{"compound": "TbPtSn", "space_group": "P-62m, no. 189", "method": "r2SCAN", "states at Fermi level with spin-orbit coupling [per eV per atom]": 0.29}
{"compound": "MgPd₂Au", "space_group": "P4/mmm, no. 123", "method": "r2SCAN", "plasma frequency [eV]": 5.97, "rms Fermi velocity [×10⁵ m/s]": 7.04, "resistivity times mean free path [×10⁻¹⁶ Ω m²]": 11.2, "lowest plasma frequency [eV]": 5.68, "highest plasma frequency [eV]": 6.52, "resistivity times mean free path along best axis [×10⁻¹⁶ Ω m²]": 10.0}